Within SevenNet-0 (machine-learned potential), Cd₄Mg₂S₃Se₃ in P2/m, No. 10 is found to have an isotropic shear modulus μ (Hill approximation) of 26.10 GPa, an isotropic Young's modulus in the Voigt–Reuss–Hill (VRH) scheme of 69.10 GPa, a VRH Poisson's ratio of 0.324, a longitudinal wave velocity of the polycrystalline aggregate of 4.330 km/s, a shear sound speed (polycrystalline) of 2.209 km/s and an elastic Debye temperature θD of 265.0 K.